amorphous In₂O₃ (a-In₂O₃), O atom (bonded to 4 In; 3.62 Å from the defect) at an O vacancy holding two H (charge +2; as one H on metal and a hydroxyl; the missing O was bonded to 4 In; nearest metals In at 1.9 Å, In at 2.2 Å, In at 2.3 Å, In at 2.5 Å and In at 3.7 Å)
functional: HSE06 on r²SCAN geometries
remark: such values missed their lab check; a learned potential made the glass
quadrupole coupling C_Q of ¹⁷O: 3.44 MHz

non-crystalline In–Ga–Zn oxide with [In]:[Ga]:[Zn] = 5:1:6, O atom (bonded to 1 In and 3 Zn; 3.76 Å from the defect) at interstitial H (charge -1; as a hydroxyl; nearest metals Zn at 2.3 Å, In at 2.6 Å, In at 2.8 Å, Zn at 2.9 Å and In at 2.9 Å)
functional: HSE06 on r²SCAN geometries
remark: such values missed their lab check; a learned potential made the glass; it may ionize in a larger cell; metals trap two of the electrons, and in HSE06 such forms are almost never as stable as charge +1
quadrupole coupling C_Q of ¹⁷O: 1.71 MHz

non-crystalline In–Ga–Zn oxide with [In]:[Ga]:[Zn] = 3:2:1, O atom (bonded to 2 In and 1 Ga; 2.96 Å from the defect) at an O vacancy (charge 0; the missing O was bonded to 2 In, 1 Ga and 1 Zn; nearest metals Zn at 1.7 Å, Ga at 1.7 Å, In at 2.6 Å, In at 3.0 Å and In at 3.7 Å)
functional: HSE06 on r²SCAN geometries
remark: such values missed their lab check; a learned potential made the glass
quadrupole coupling C_Q of ¹⁷O: 4.91 MHz

low-density a-InGaZnO₄ model with ρ = 5.53 g·cm⁻³, O atom (bonded to 1 Ga and 2 Zn; 2.29 Å from the defect) at interstitial H (charge +1; as a hydroxyl; nearest metals Zn at 2.3 Å, Ga at 2.4 Å, Zn at 2.8 Å, Zn at 2.9 Å and Zn at 3.1 Å)
functional: HSE06 on r²SCAN geometries
remark: such values missed their lab check; a learned potential made the glass
quadrupole coupling C_Q of ¹⁷O: -4.02 MHz

a-In-Zn-O (cation ratio In:Zn = 1:5), O atom (bonded to 1 In and 3 Zn at 1.97 to 2.11 Å), defect-free, melt-quenched sample 2
functional: HSE06 on r²SCAN geometries
remark: such values missed their lab check; a learned potential made the glass
quadrupole coupling C_Q of ¹⁷O: 2.12 MHz

a-In-Zn-O (cation ratio In:Zn = 5:1), O atom (bonded to 3 In and 1 Zn; 3.48 Å from the defect) at interstitial H (charge -1; as a hydroxyl; nearest metals In at 2.4 Å, In at 2.6 Å, In at 2.6 Å, In at 2.9 Å and In at 3.0 Å)
functional: DFT-r2SCAN
remark: such values missed their lab check; a learned potential made the glass; it may ionize in a larger cell; metals trap two of the electrons, and in HSE06 such forms are almost never as stable as charge +1; includes a lasting rearrangement of the glass
quadrupole coupling C_Q of ¹⁷O: 1.89 MHz
field-gradient asymmetry η: 0.72

non-crystalline In–Ga–Zn oxide with [In]:[Ga]:[Zn] = 3:1:2, O atom (bonded to 1 In, 1 Ga and 2 Zn at 1.85 to 2.43 Å), defect-free, melt-quenched sample 3
functional: r²SCAN with semicore states
remark: such values missed their lab check; a learned potential made the glass
quadrupole coupling C_Q of ¹⁷O: -3.80 MHz

non-crystalline In–Ga–Zn oxide with [In]:[Ga]:[Zn] = 1:3:6, O atom (bonded to 1 Ga and 2 Zn; to 1 Ga and 3 Zn without the defect; 3.52 Å from the defect) at an O vacancy holding two H (charge +2; as one H on metal and a hydroxyl; the missing O was bonded to 1 Ga and 3 Zn; nearest metals Ga at 1.7 Å, Zn at 2.0 Å, Zn at 2.1 Å, Zn at 2.4 Å and Ga at 3.3 Å)
functional: DFT-r2SCAN
remark: such values missed their lab check; a learned potential made the glass; includes a lasting rearrangement of the glass
quadrupole coupling C_Q of ¹⁷O: 4.55 MHz
field-gradient asymmetry η: 0.77

non-crystalline In–Ga–Zn oxide with [In]:[Ga]:[Zn] = 4:2:3, O atom (bonded to 2 In and 1 Zn at 1.89 to 2.07 Å), defect-free, melt-quenched sample 3
functional: DFT-r2SCAN
remark: such values missed their lab check; a learned potential made the glass
quadrupole coupling C_Q of ¹⁷O: 5.29 MHz
field-gradient asymmetry η: 0.05

amorphous Ga-Zn oxide (Ga:Zn = 1:1), O atom (bonded to 2 Ga and 2 Zn; to 2 Ga and 1 Zn without the defect; 2.77 Å from the defect) at interstitial H (charge -1; as a hydroxyl; nearest metals Ga at 2.4 Å, Zn at 2.4 Å, Ga at 2.7 Å, Ga at 2.8 Å and Ga at 2.8 Å)
functional: LAK on r²SCAN geometries
remark: such values missed their lab check; a learned potential made the glass; metals trap two of the electrons, and in HSE06 such forms are almost never as stable as charge +1; includes a lasting rearrangement of the glass
quadrupole coupling C_Q of ¹⁷O: 2.60 MHz

amorphous In-Zn oxide (In:Zn = 1:1), O atom (bonded to 3 In and 1 Zn; 3.91 Å from the defect) at an O vacancy (charge +2; the missing O was bonded to 1 In and 3 Zn; nearest metals Zn at 2.3 Å, Zn at 2.3 Å, Zn at 2.5 Å, In at 2.5 Å and Zn at 3.0 Å)
functional: DFT-r2SCAN
remark: such values missed their lab check; a learned potential made the glass
quadrupole coupling C_Q of ¹⁷O: 1.71 MHz
field-gradient asymmetry η: 0.73

non-crystalline In–Ga–Zn oxide with [In]:[Ga]:[Zn] = 10:1:1, O atom (bonded to 3 In; 1.92 Å from the defect) at interstitial H (charge -1; as a hydroxyl; nearest metals Ga at 2.4 Å, In at 2.8 Å, In at 3.0 Å, In at 3.1 Å and In at 3.1 Å)
functional: DFT-r2SCAN
remark: such values missed their lab check; a learned potential made the glass; metals trap two of the electrons, and in HSE06 such forms are almost never as stable as charge +1; includes a lasting rearrangement of the glass
quadrupole coupling C_Q of ¹⁷O: 3.67 MHz
field-gradient asymmetry η: 0.62